DFT results

Q: What does MS-B86bl give for nickel at the copper position in BaCu2Si (R-3m, #166) (1 out of 16) (remark: doubtful: it includes the strain energy of another functional's geometry)?
A: The substitution energy is -0.32 eV.

Q: What does optB88-vdW give for the (100) surface of Zr5Ru (C2/m) (5.1 Å film) (remark: doubtful: it includes the strain energy of another functional's geometry)?
A: The surface energy per unit area is 1.73 J/m2.

Q: What does HISS give for NiTeO (P4/nmm, #129) (remark: doubtful: it relaxed to a cell whose proportions differ from the given one's by over 8%)?
A: The electronic DOS in a window of about ±0.4 eV centered on the Fermi energy is 0.106 states/eV per atom.

Q: What does r2SCAN+rVV10 give for arsenic at the titanium position in tetragonal strontium titanate (1 out of 8)?
A: The substitution energy is 7.16 eV.

Task: estimate the rVV10 result for Na2MnSnBr6 (R3, #146).
Answer: maximum spin magnetic moment on a single atom 4.380 μ_B

Q: What does MACE-MPA-0 (machine-learned potential) give for TiNb3C3 (R3m) (remark: doubtful: the cell is unstable against strain in DFT)?
A: The bulk modulus B is 204 GPa.

Q: What does GGA-PBEsol give for Cr substituting for Hf in cubic Hf3N4 (I-43d) (1 in 12)?
A: The net μ_spin per cell is 2 μ_B and the maximum spin magnetic moment on a single atom is 1.762 μ_B.

Task: estimate the r²SCAN result for aluminum at the indium position in BaAg3In4 (P4/mmm, #123) (x_Al = 6.25%).
Answer: lattice parameter a 4.740 angstrom, unit cell dimension c 9.113 angstrom, mean distance between the dopant and its 4 nearest neighbours 2.737 angstrom and change in cell volume per atom -0.607 %

Q: What does r2SCAN+SOC give for lead at the germanium position (site 2 of 3) in Y2CuNi3Ge4 (P-4m2, #115) (1 out of 12)?
A: The electronic DOS in a window of about ±0.4 eV centered on the Fermi energy is 0.433 states/eV per atom.

Q: What does HSE give for Nb2MoWO10 (P-4m2, #115)?
A: The theoretical E_g is 0.00 eV.

Measurements on TiO2 (phase not stated) find an ionisation energy of 7.3 eV.
Task: estimate the HSE result for the (010) surface of brookite titanium dioxide (Pbca, #61) (9.2 Å slab).
Answer: ionisation energy 9.03 eV

Q: What does SOGGA give for the (101) surface of Hf4NiAl (P4/mcc) (8.1 Å film)?
A: The electronic DOS in a window of about ±0.2 eV centered on the Fermi energy is 1.102 states/eV per atom.

Measurements on bulk K2Ag2GeSe4 (orthorhombic) find a band gap of 2.0 eV.
Q: What does GGA-PBEsol give for the (001) surface of K2Ag2GeSe4 (Fddd) (10.7 Å film)?
A: The theoretical E_g is 1.33 eV.

Task: estimate the MACE-MPA-0 (machine-learned potential) result for Cs2ThH2S4 (P-1, #2).
Answer: bulk modulus B 17 GPa

Task: estimate the HSE06+D3(BJ) result for Sb substituting for Bi in tetradymite-type Bi2Te2Se (R-3m) (1 in 14).
Answer: substitution energy 0.36 eV

Q: What does r²SCAN give for a (111) film of EuPd3 (about 7 Å thick)?
A: The magnetization M is 1.63 μ_B/atom.

Q: What does GGA-PBEsol give for Y2Sc2InN5 (C2, #5)?
A: The theoretical E_g is 0.78 eV.

Q: What does HSE give for the (10-10) surface of La2PdAl6 (P-3m1, #164) (10.5 Å slab) (remark: doubtful: it includes the strain energy of another functional's geometry)?
A: The surface energy per unit area is 0.96 J/m2.

Task: estimate the HISS result for double perovskite Sr2CeIrO6.
Answer: magnetization M 0.10 μ_B/atom

Q: What does PET-OMat-S (machine-learned potential) give for Pd2Au5Zn (Pbam, #55)?
A: The bulk modulus B is 138 GPa.

Task: estimate the HSE result for a neutral In-on-As antisite (site 1 of 3) in In5Al2PAs6 (I-4m2) (28-atom cell, from the pure elements) (remark: doubtful: it includes the strain energy of another functional's geometry).
Answer: defect formation energy 3.08 eV

Task: estimate the GGA-PBEsol result for Ga6N2As3Sb (Pmm2, #25).
Answer: mean atomic volume 18.9 Å³/atom

Q: What does GGA-PBEsol give for a neutral tungsten vacancy (site 1 of 2) in TiWN2 (P3m1, #156) (32-atom cell, μ_i = μ_i(pure element))?
A: The defect formation energy is 1.39 eV.

Task: estimate the HSE12 result for the (11-20) surface of RbKZn2P2 (P-3m1, #164) (8.1 Å slab).
Answer: ionisation energy 4.15 eV

Task: estimate the r²SCAN result for hafnium at the niobium position in LaNb2Fe9 (C2/m, #12) (1 out of 6) (remark: doubtful).
Answer: substitution energy -0.83 eV

Q: What does PBEsol+DMFT give for Fe2P2O7 (ferrous pyrophosphate) (P21/c, #14)?
A: The maximum long-time d-shell magnetic moment in the paramagnetic phase is 3.876 μ_B and the instantaneous d-shell moment (maximum over sites) is 3.893 μ_B.

Q: What does GGA-PBEsol give for a neutral potassium vacancy (8-fold site) in K4PbF6 (R-3c, #167) (simulation box of 44 atoms)?
A: The average outward movement of the atoms coordinating the defect site is 0.304 angstrom and the maximum change in position of a host atom is 0.680 angstrom.

Task: estimate the GGA-PBEsol result for manganese at the indium position (11-fold site) in Ni2In3 (P-3m1, #164) (1 out of 18).
Answer: spin polarization ratio near the Fermi energy -0.27 %, net μ_spin per cell 4.094 μ_B and maximum spin magnetic moment on a single atom 3.736 μ_B

Task: estimate the SevenNet-l3i5 (machine-learned potential) result for La9Ga4 (I4/m) (remark: without LO-TO splitting).
Answer: highest-frequency Γ mode without LO–TO splitting 133 cm-1

Task: estimate the GGA-PBEsol result for cobalt at the chromium position in MgCr2Te4 (I41/amd, #141) (1 out of 8).
Answer: net μ_spin per cell 21 μ_B and maximum spin magnetic moment on a single atom 3.114 μ_B

Q: What does GGA-PBEsol give for boron at the nitrogen position in Ba2IrAgN (P4/mmm, #123) (1 out of 6)?
A: The electronic DOS in a window of about ±0.4 eV centered on the Fermi energy is 0.392 states/eV per atom.

Task: estimate the DD-r2SCANH result for rhombohedral BiAlO3 (R3c, #161).
Answer: theoretical largest E_g near the Fermi energy 4.861 eV and theoretical energy gap between occupied and unoccupied states 4.861 eV